Computed values

| Crystal | Symmetry | System | Functional | E_vac − EF [eV] |
|---|---|---|---|---|
| Fe6CoPt | Pm-3 | (211) surface | r²SCAN | 4.30 |
| (101̄4) trigonal AlCrV surface | P3̄m1, #164 | - | r²SCAN | 4.10 |
| (0001) rhombohedral GdHBr surface | R3̄m, #166 | - | r2SCAN+rVV10 | 3.47 |
| Fe5Si3 | I4/mcm | (110) surface | GGA-PBEsol | 4.89 |
| (110) tetragonal RuZr₄ surface | I4/m, #87 | - | r²SCAN | 3.59 |
| (0001) trigonal Pd₂Ni surface | P3̄m1, #164 | - | r²SCAN | 4.62 |
| (001) tetragonal Bi₉Co₂La₉ surface | I4/mmm, #139 | - | GGA-PBEsol | 3.75 |
| (0001) trigonal GaCoMn surface | P3̄m1, #164 | - | r²SCAN | 3.67 |
| (113) tetragonal AuPd₆Fe surface | P4/mmm, #123 | - | r²SCAN | 4.96 |
| BaGe2 | P-3m1 | (10-11) surface | r²SCAN | 3.01 |
| (103) tetragonal MnMoSmGe₂ surface | P4/nmm, #129 | - | r²SCAN | 3.89 |
| (311) cubic Laves phase Ni₂Y surface | - | spin-restricted | r²SCAN | 3.44 |